Within PBEsol ΔSCF on r2SCAN+rVV10 geometries, an F atom (bonded to 2 Hf of the surface) of reacted F2 (split into 2 × F (on Hf)) on fluorine-terminated m-HfO2(001) with a bridging F density of 7.6 nm⁻² (0.95 nm⁻² coverage) (remark: its lab check passed, but had no case like this; one of several forms of this termination; the surface is metastable, as it has a lower form; other products may be lower) is found to have a binding energy E_b of the fluorine 1s level with respect to the vacuum level of the surface without adsorbates (calibrated to one measured line) of 691.07 eV.